Compound & Case & Theory & Remark & Result \\
\hline
CsCl-type IrAl(110) under a thin melt-quenched SiO2 layer deposited with about 4 extra O atoms per nm² & layer of 41 atoms per nm², mean of 2 samples, 101 Å² surface cell & r2SCAN meta-GGA & a learned potential made the layer & average Al-O bonding distance, added atoms to substrate atoms 1.89 Å; average Ir-O bonding distance, added atoms to substrate atoms 2.21 Å \\
(111) surface of L1_2 Al3Zr with one O adatom per cell & surface cell area 116 Å² & r2SCAN meta-GGA & - & average Al-O bonding distance, added atoms to substrate atoms 1.82 Å; average Zr-O bonding distance, added atoms to substrate atoms 2.13 Å \\